Ta(HN(CH3)2)(N(CH3)2)2(NH2) adsorbed on N-terminated ε-TaN(10-11) / rev-vdW-DF2 / minimum adsorbate–surface Ta–N distance: 2.32 angstrom / nearest-neighbor distance from adsorbate Ta to surface Ta: 2.85 angstrom / minimum adsorbate–surface N–Ta distance: 2.20 angstrom / longest tantalum-nitrogen bond length in the adsorbate: 2.39 angstrom / longest carbon-nitrogen bond length in the adsorbate: 1.49 angstrom